Calculated properties

TmIrSn [P6̄2m] by r2SCAN, with a core hole => average Ir 4f7/2 core-electron binding energy (CEBE) in the core-hole approach 59.56 eV, largest Ir 4f7/2 core-level shift between any two sites 0.38 eV
CsBaH3 [P4/mbm] by r2SCAN+rVV10 => density ρ 3.39 g/cm3, energy relative to the most stable decomposition products 93 meV/atom, atomisation energy per atom 2.42 eV per atom
Cs2TiS3 [I4mm] by DFT-r2SCAN => density ρ 3.35 g/cm3, atomisation energy per atom 3.92 eV per atom
Fe₄ZnB₄ [P4̄m2] by DFT-r2SCAN => average volume per atom 8.8 Å³/atom
MgRuB [Pnma] by a learned potential, Reuss's bound at 300 K, on a structure that the potential relaxed and DFT didn't => Reuss bulk modulus at 300 K from a machine-learning interatomic potential 159.5 GPa
BaGe₅ [Imma] by r2SCAN, for the best-conducting or the mean polarisation => lowest plasmon energy for the electric field along the most conductive direction or averaged over directions 12.92 eV
Nb3Re [P4/mmm] by DFT-PBEsol => calculated band-gap energy 0.00 eV
CaRh2 [Fd-3m] by isotropic Eliashberg theory in PBEsol => isotropic Eliashberg Tc 16.2 K [measured: superconducting temperature 6.4 K (C15)]